First-principles data

According to DFT (PBEsol), ScTiGe<sub>4</sub> (Amm2) has a lowest optical phonon at the zone centre (negative if imaginary) of 99.75 cm⁻¹.
According to DFT-LDA, a tungsten substitutional on niobium in layered lithium niobite (1 out of 8) (remark: doubtful: it includes the strain energy of another functional's geometry) has a substitution energy of 3.41 eV.
According to r2SCAN+SOC, Ti2Pt2S3Se5 (Pm) (remark: doubtful: it includes the strain energy of another functional's geometry) has a formation energy of -0.89 eV/atom.
According to DFT (PBEsol), a nickel substitutional on iron in Ba<sub>3</sub>CaFe<sub>2</sub>O<sub>9</sub> (P-3m1) (1 out of 6) has a net spin moment of the cell of 4 μB and a largest spin moment on one atom of 2.132 μB.
At the r2SCAN meta-GGA level, ScBN<sub>2</sub> (C2/m) shows a shortest distance between two atoms of 1.412 Å.
According to r2SCAN meta-GGA, a neutral indium self-interstitial in ordered In<sub>0.5</sub>Ga<sub>0.5</sub>S<sub>0.75</sub>Te<sub>0.25</sub> (Pm) (32-atom simulation cell, with respect to the elemental phases) has a formation energy of 1.88 eV.
According to DFT-LDA, potassium hexaboride (KB<sub>6</sub>) (Pm-3m) has a density of states within about 0.4 eV of the Fermi level of 0.262 states/eV per atom.
At the DFT-LDA level, a zirconium substitutional on indium in Bi2Te3-type diindium tritelluride (R-3m) (1 out of 14) (remark: doubtful: it includes the strain energy of another functional's geometry) shows a substitution energy of -1.32 eV.
At the HSE06 hybrid DFT level, the (100) surface of BaSrMg2Bi4 (I4mm) (9.3 Å film) shows a calculated band gap of 0.16 eV.
At the HSE06 hybrid DFT level, neutral antisite sulfur on the tungsten sublattice in K<sub>3</sub>WS<sub>4</sub> (I-43m) (32-atom supercell) shows a density of states within about 0.4 eV of the Fermi level of 0.374 states/eV per atom.
At the HSEsol level, Fe substituting for Ru in BaNiRuGe2 (I-4m2) (1 in 5) shows a density of states within about 0.4 eV of the Fermi level of 0.247 states/eV per atom.
According to r2SCAN meta-GGA, a sulfur substitutional on arsenic (site 2 of 2) in Ba<sub>2</sub>GeAs<sub>2</sub> (P2<sub>1</sub>/c) (1 out of 16) has a lattice constant a of 8.772 Å, a lattice constant b of 9.754 Å, a lattice constant c of 7.718 Å, a mean distance from the doped site to its nearest neighbour of 2.392 Å and a change in volume per atom of -0.466 %.
At the PET-MAD-S 1.6+D3(BJ) (machine-learned potential) level, FrKCl<sub>2</sub> (R-3m) shows a shear modulus (Hill average) of 7.49 GPa, a Young's modulus (Hill average) of 19.29 GPa, an elastic constant C11 of 23.68 GPa, an elastic constant C12 of 8.05 GPa, an elastic constant C13 of 12.11 GPa and an elastic constant C33 of 25.76 GPa.
According to DFT (PBEsol), a Na<sub>2</sub>CdTiO<sub>4</sub>(100) slab (I-4) (t<sub>film</sub> = 12.7 Å) has an electron affinity of 3.56 eV.
At the HSE06 hybrid DFT level, a (0001)-cut slab of Au<sub>8</sub>AgZn<sub>6</sub> (~11 Å thick, indexed on the ordered crystal's axes, outermost Au replaced by Pd) (remark: doubtful) shows a density of states within about 0.2 eV of the Fermi level of 0.306 states/eV per atom.
According to optB88-vdW, a scandium substitutional on hafnium in HfNiAl<sub>5</sub> (P4/mmm) (1 out of 4) (remark: doubtful: it includes the strain energy of another functional's geometry) has a substitution energy of -0.59 eV.
According to DFT (PBEsol), a silver substitutional on platinum in tetragonal platinum monosulfide (1 out of 16) (remark: doubtful) has a net spin moment of the cell of 0.247 μB and a largest spin moment on one atom of 0.049 μB.
According to HSE06 hybrid DFT, a two-dimensional crystal of PtTeCl<sub>2</sub> (P-1) (1-layer-thick film) has a calculated band gap of 2.30 eV.
According to DFT (PBEsol), a neutral sulfur vacancy (site 3 of 3) in ordered PbS<sub>0.6</sub>Se<sub>0.2</sub>Te<sub>0.2</sub> (Imm2) (30-atom simulation cell, with respect to the elemental phases) has a formation energy of 2.16 eV.
According to DFT (PBEsol), ordered Na<sub>0.25</sub>Li<sub>0.75</sub>BC (P-6m2) has a bulk modulus of 151 GPa.
According to DFT (PBEsol), the (100) surface of Ca2Zn3 (P4/mbm) (7.0 Å film) has a work function of 2.71 eV.
At the DFT (PBEsol) level, the (110) surface of vacancy-ordered double perovskite Rb2PdBr6 (Fm-3m) (14.6 Å film) shows an electron affinity of 5.80 eV.
At the r2SCAN meta-GGA level, a neutral Ag vacancy (12-fold site) in Ti2AgCuAl2 (Amm2) (36-atom cell) shows a mean outward shift of the defect site's first shell of neighbours of -0.069 Å and a largest shift of a host atom of 0.222 Å.
At the DFT-LDA level, Pb<sub>5</sub>SnSeS<sub>5</sub> (Pm) (remark: doubtful: it includes the strain energy of another functional's geometry) shows an energy of mixing from Pb5SnS6 and Pb5SnSe6 in the P2/m structure of 7.115 meV/atom.
According to MVS, a RhAl<sub>2</sub>(10-10) slab (P-62m) (t<sub>film</sub> = 12.3 Å) has a density of states within about 0.2 eV of the Fermi level of 0.383 states/eV per atom.
At the r2SCAN+D3(BJ) level, a Hf<sub>6</sub>NO(10-10) slab (R-3) (t<sub>film</sub> = 8.0 Å) (remark: doubtful: it includes the strain energy of another functional's geometry) shows a surface energy of 2.55 J/m2.
At the r2SCAN meta-GGA level, Sb substituting for Mg in Rb3MgH5 (I4/mcm) (1 in 4) shows a net spin moment of the cell of 1 μB and a largest spin moment on one atom of 0.242 μB.
According to r2SCAN meta-GGA, ordered Mg<sub>0.25</sub>Cd<sub>0.25</sub>Hg<sub>0.5</sub>S (I-42m) has a shear modulus (Hill average) of 16.28 GPa, a Young's modulus (Hill average) of 44.74 GPa, an elastic constant C11 of 71.76 GPa, an elastic constant C12 of 53.67 GPa, an elastic constant C13 of 52.95 GPa and an elastic constant C33 of 69.09 GPa.
According to PET-OMat-S (machine-learned potential), neutral antisite hafnium on the zirconium sublattice in ordered CaHf<sub>0.5</sub>Zr<sub>0.5</sub>Sb<sub>2</sub> (P2/m) (32-atom simulation cell, with respect to the elemental phases) has a formation energy of 0.30 eV.
According to HISS, HfVSn<sub>2</sub>O<sub>8</sub> (Immm) (remark: doubtful) has a hole mass (harmonic mean over directions) of 2.558 m_e.
According to r2SCAN meta-GGA, Mg2PtGaO6 (R3) has a lattice constant a of 5.104 Å and a lattice constant c of 13.56 Å.
At the PBEsol+SOC level, Pd<sub>2</sub>AgTe<sub>4</sub> (Fd-3m) shows a density of states within about 0.4 eV of the Fermi level of 0.578 states/eV per atom.